DFT results

When trigonal Hg3SSeTe (P3m1, trigonal) (on the lattice of Cd3SSeTe) is calculated with HSE06 hybrid DFT, the computed band gap is 0.00 eV.